Simulation summary

formula; symmetry; theory; formation enthalpy [eV/atom]
CaZrC4; P-1, #2; GGA-PBEsol; -0.02